Simulation summary

InNiLa3S7 in P63, at 300 K | DFT (r2SCAN) | 50% quantile of the κ_L-weighted phonon frequency distribution for a 100 nm grain size 36 cm^-1 | 90% quantile of the κ_L-weighted phonon frequency distribution for a 100 nm grain size 101 cm^-1
Cr3NiMg2S8 in R-3m, at 300 K | DFT (r2SCAN) | 50% quantile of the κ_L-weighted phonon frequency distribution for a 100 nm grain size 76 cm^-1 | 90% quantile of the κ_L-weighted phonon frequency distribution for a 100 nm grain size 212 cm^-1